Computed values

With LAK with a full core hole on r2SCAN geometries, we obtain for an O atom (neighbours Ga at 1.88 Å (which has 5 O), In at 2.10 Å (5 O), In at 2.18 Å (6 O)) in amorphous mixed oxide of indium, gallium and zinc in the atomic proportions 1:3:2 (defect-free, melt-quenched sample 3, broadened by 1 eV, energy scale aligned to the experimental peak of ZnO) (remark: not checked against measurements; a learned potential made the glass) an O K-edge XANES peak height (absolute cross section, peak 1 of 4) of 0.87 Mb, an O K-edge XAS intensity at the top of peak 2 of 4 (as a cross section) of 0.70 Mb, an O K-edge absorption cross section at the 3rd of 4 peaks of 0.80 Mb and a σ_peak (O K-edge, peak 4 of 4) of 0.29 Mb.
With LAK with a full core hole on r2SCAN geometries, we obtain for an O atom (neighbours Ga at 2.03 Å (which has 6 O), In at 2.12 Å (5 O), In at 2.18 Å (6 O), In at 2.50 Å (6 O)) in amorphous InGaZnO4 (defect-free, quenched sample 4, 1 eV broadening, energy scale calibrated to ZnO's measured peak) (remark: not checked against measurements; a learned potential made the glass) an O K-edge XANES peak height (absolute cross section, peak 1 of 2) of 0.89 Mb and an O K-edge XAS intensity at the top of peak 2 of 2 (as a cross section) of 0.70 Mb.
With r2SCAN with half a core hole, we obtain for an O atom (neighbours Ga at 1.78 Å (which has 4 O), Ga at 1.78 Å (4 O); 3.63 Å from the defect) at an O vacancy (charge 0; the missing O was bonded to 3 Ga; nearest metals Ga at 1.3 Å, Ga at 1.7 Å, Ga at 2.4 Å, Ga at 3.3 Å and Ga at 3.7 Å) in amorphous Ga2O3 (1 eV broadening, energy scale calibrated to ZnO's measured peak) (remark: not checked against measurements; a learned potential made the glass) an O K-edge XANES peak height (absolute cross section, peak 1 of 3) of 0.93 Mb, an O K-edge XAS intensity at the top of peak 2 of 3 (as a cross section) of 0.86 Mb and an O K-edge absorption cross section at the 3rd of 3 peaks of 0.68 Mb.
With r2SCAN with half a core hole, we obtain for an O atom (neighbours Ga at 1.84 Å (which has 4 O), In at 2.19 Å (6 O), In at 2.28 Å (6 O), Zn at 2.35 Å (5 O); 2.68 Å from the defect) at an O vacancy (charge +2; the missing O was bonded to 2 In and 1 Zn; nearest metals Zn at 2.2 Å, In at 2.3 Å, In at 2.7 Å, Zn at 3.2 Å and In at 3.3 Å) in amorphous mixed oxide of indium, gallium and zinc in the atomic proportions 5:1:3 (smeared by 1 eV, energy axis anchored to the peak position measured for ZnO) (remark: not checked against measurements; a learned potential made the glass) an O K-edge XANES peak height (absolute cross section, peak 1 of 2) of 1.62 Mb and an O K-edge XAS intensity at the top of peak 2 of 2 (as a cross section) of 0.86 Mb.
Calculations on an O atom (neighbours In at 2.10 Å (which has 5 O), In at 2.19 Å (5 O), In at 2.20 Å (6 O), In at 2.22 Å (6 O)) in amorphous mixed oxide of indium, gallium and zinc in the atomic proportions 3:1:2 (defect-free, melt-quenched sample 1, broadened by 1 eV, energy scale aligned to the experimental peak of ZnO) with LAK with a full core hole on r2SCAN geometries (remark: not checked against measurements; a learned potential made the glass) yield an O K-edge XANES peak height (absolute cross section, peak 1 of 3) of 1.13 Mb, an O K-edge XAS intensity at the top of peak 2 of 3 (as a cross section) of 0.73 Mb and an O K-edge absorption cross section at the 3rd of 3 peaks of 0.33 Mb.
Calculations on an O atom (of a hydroxyl; neighbours In at 2.17 Å (which has 5 O), In at 2.24 Å (6 O), In at 2.33 Å (6 O); H at 0.977 Å; 0.98 Å from the defect) at interstitial H (charge +1; as a hydroxyl; nearest metals In at 2.5 Å, In at 2.6 Å, In at 2.8 Å, Ga at 3.1 Å and In at 3.1 Å) in amorphous mixed oxide of indium, gallium and zinc in the atomic proportions 4:1:1 (smeared by 1 eV, energy axis anchored to the peak position measured for ZnO) with r2SCAN with a full core hole (remark: not checked against measurements; a learned potential made the glass) yield an O K-edge XANES peak height (absolute cross section, peak 1 of 2) of 1.38 Mb and an O K-edge XAS intensity at the top of peak 2 of 2 (as a cross section) of 0.99 Mb.
Calculations on an O atom (neighbours Ga at 1.87 Å (which has 4 O), Zn at 1.99 Å (4 O), In at 2.14 Å (6 O), In at 2.54 Å (6 O)) in amorphous mixed oxide of indium, gallium and zinc in the atomic proportions 3:1:1 (defect-free, melt-quenched sample 3, broadened by 1 eV, energy scale aligned to the experimental peak of ZnO) with r2SCAN with a full core hole (remark: not checked against measurements; a learned potential made the glass) yield an O K-edge XANES peak height (absolute cross section, peak 1 of 3) of 1.08 Mb, an O K-edge XAS intensity at the top of peak 2 of 3 (as a cross section) of 0.85 Mb and an O K-edge absorption cross section at the 3rd of 3 peaks of 0.54 Mb.
With r2SCAN with a full core hole, we obtain for an O atom (neighbours Zn at 1.98 Å (which has 4 O), Zn at 1.98 Å (4 O), Zn at 2.04 Å (5 O), In at 2.27 Å (6 O)) in amorphous mixed oxide of indium, gallium and zinc in the atomic proportions 1:1:4 (defect-free, melt-quenched sample 4, broadened by 1 eV, energy scale aligned to the experimental peak of ZnO) (remark: not checked against measurements; a learned potential made the glass) an O K-edge XANES peak height (absolute cross section, peak 1 of 4) of 1.06 Mb, an O K-edge XAS intensity at the top of peak 2 of 4 (as a cross section) of 0.89 Mb, an O K-edge absorption cross section at the 3rd of 4 peaks of 0.55 Mb and a σ_peak (O K-edge, peak 4 of 4) of 0.39 Mb.
With LAK with a full core hole on r2SCAN geometries, we obtain for an O atom (neighbours Ga at 1.85 Å (which has 4 O), Zn at 2.03 Å (4 O), In at 2.13 Å (5 O); 3.26 Å from the defect) at an O vacancy (charge +2; the missing O was bonded to 3 In; nearest metals In at 2.3 Å, In at 2.5 Å, In at 3.0 Å, In at 3.2 Å and In at 3.3 Å) in amorphous In-Ga-Zn oxide (In:Ga:Zn = 5:1:6) (1 eV broadening, energy scale calibrated to ZnO's measured peak) (remark: not checked against measurements; a learned potential made the glass; includes a lasting rearrangement of the glass) an O K-edge XANES peak height (absolute cross section, peak 1 of 2) of 1.00 Mb and an O K-edge XAS intensity at the top of peak 2 of 2 (as a cross section) of 0.76 Mb.
Calculations on an O atom (neighbours In at 2.08 Å (which has 5 O), In at 2.13 Å (5 O), In at 2.38 Å (6 O), In at 2.64 Å (6 O); 3.89 Å from the defect) at an O vacancy (charge 0; the missing O was bonded to 4 In; nearest metals In at 1.8 Å, In at 2.2 Å, In at 2.9 Å, In at 3.0 Å and In at 3.1 Å) in amorphous-phase In₂O₃ (smeared by 1 eV, energy axis anchored to the peak position measured for ZnO) with r2SCAN with half a core hole (remark: not checked against measurements; a learned potential made the glass; it may ionize in a larger cell; includes a lasting rearrangement of the glass) yield an O K-edge XANES peak height (absolute cross section, peak 1 of 4) of 1.07 Mb, an O K-edge XAS intensity at the top of peak 2 of 4 (as a cross section) of 0.83 Mb, an O K-edge absorption cross section at the 3rd of 4 peaks of 0.73 Mb and a σ_peak (O K-edge, peak 4 of 4) of 0.49 Mb.
With LAK with a full core hole on r2SCAN geometries, we obtain for an O atom (neighbours Ga at 1.97 Å (which has 4 O), In at 2.19 Å (5 O), In at 2.24 Å (6 O), In at 2.34 Å (6 O)) in amorphous mixed oxide of indium, gallium and zinc in the atomic proportions 2:1:1 (defect-free, melt-quenched sample 2, broadened by 1 eV, energy scale aligned to the experimental peak of ZnO) (remark: not checked against measurements; a learned potential made the glass) an O K-edge XANES peak height (absolute cross section, peak 1 of 3) of 0.97 Mb, an O K-edge XAS intensity at the top of peak 2 of 3 (as a cross section) of 0.98 Mb and an O K-edge absorption cross section at the 3rd of 3 peaks of 0.44 Mb.
With LAK with a full core hole on r2SCAN geometries, we obtain for an O atom (neighbours In at 2.16 Å (which has 5 O), In at 2.18 Å (5 O), In at 2.29 Å (6 O), In at 2.32 Å (7 O)) in amorphous In-Ga-Zn oxide (In:Ga:Zn = 10:1:1) (defect-free, quenched sample 2, 1 eV broadening, energy scale calibrated to ZnO's measured peak) (remark: not checked against measurements; a learned potential made the glass) an O K-edge XANES peak height (absolute cross section, peak 1 of 2) of 1.39 Mb and an O K-edge XAS intensity at the top of peak 2 of 2 (as a cross section) of 0.73 Mb.
With LAK with a full core hole on r2SCAN geometries, we obtain for an O atom (neighbours Ga at 1.85 Å (which has 4 O), In at 2.11 Å (6 O), In at 2.20 Å (6 O)) in a-InGaO (In:Ga = 3:1) (defect-free, melt-quenched sample 3, broadened by 1 eV, energy scale aligned to the experimental peak of ZnO) (remark: not checked against measurements; a learned potential made the glass) an O K-edge XANES peak height (absolute cross section, peak 1 of 3) of 1.07 Mb, an O K-edge XAS intensity at the top of peak 2 of 3 (as a cross section) of 0.69 Mb and an O K-edge absorption cross section at the 3rd of 3 peaks of 0.66 Mb.
With r2SCAN with half a core hole, we obtain for an O atom (neighbours Ga at 1.87 Å (which has 4 O), In at 2.12 Å (5 O), In at 2.15 Å (5 O)) in amorphous In-Ga-Zn oxide (In:Ga:Zn = 2:2:1) (defect-free, quenched sample 2, 1 eV broadening, energy scale calibrated to ZnO's measured peak) (remark: not checked against measurements; a learned potential made the glass) an O K-edge XANES peak height (absolute cross section, peak 1 of 4) of 1.22 Mb, an O K-edge XAS intensity at the top of peak 2 of 4 (as a cross section) of 0.76 Mb, an O K-edge absorption cross section at the 3rd of 4 peaks of 0.79 Mb and a σ_peak (O K-edge, peak 4 of 4) of 0.51 Mb.
Calculations on an O atom (neighbours In at 2.01 Å (which has 5 O), In at 2.12 Å (5 O), In at 2.12 Å (6 O)) in a-InZnO (In:Zn = 1:1) (defect-free, melt-quenched sample 4, broadened by 1 eV, energy scale aligned to the experimental peak of ZnO) with r2SCAN with half a core hole (remark: not checked against measurements; a learned potential made the glass) yield an O K-edge XANES peak height (absolute cross section, peak 1 of 3) of 1.17 Mb, an O K-edge XAS intensity at the top of peak 2 of 3 (as a cross section) of 0.76 Mb and an O K-edge absorption cross section at the 3rd of 3 peaks of 0.67 Mb.
Calculations on an O atom (neighbours Ga at 1.87 Å (which has 4 O), Zn at 1.96 Å (4 O), In at 2.17 Å (6 O), Zn at 2.24 Å (5 O)) in amorphous In-Ga-Zn oxide (In:Ga:Zn = 1:3:6) (defect-free, quenched sample 3, 1 eV broadening, energy scale calibrated to ZnO's measured peak) with r2SCAN with a full core hole (remark: not checked against measurements; a learned potential made the glass) yield an O K-edge XANES peak height (absolute cross section, peak 1 of 2) of 1.15 Mb and an O K-edge XAS intensity at the top of peak 2 of 2 (as a cross section) of 0.86 Mb.